Simulation summary

compound	symmetry	system	functional	remark	result
reaction MoH2(EtCp)2(g) + 7 HCHO(g) → Mo(s) + 7 C2H2(g) + 7 CO(g) + 10 H2(g)	-	-	ωB97M(2) with measured sublimation enthalpies	the same calculation in ωB97M-V missed its lab check	reaction enthalpy at 298 K 15.82 eV
Si	Fd-3m	ordered alloy with Ge on 1 of 32 Si sites, neutral Si31Ge cell of symmetry I-43m, in shear on (111) along [11-2], other stresses relaxed	r2SCAN meta-GGA	-	distance between the Si-Ge neighbours that the load stretches most (at 34.1% shear strain) 2.472 Å; distance between the Si-Ge neighbours that the load stretches most (at 35% shear strain) 2.475 Å; distance between the Si-Ge neighbours that the load stretches most (at 38.5% shear strain) 2.489 Å; distance between the Si-Ge neighbours that the load stretches most (at 42% shear strain) 2.513 Å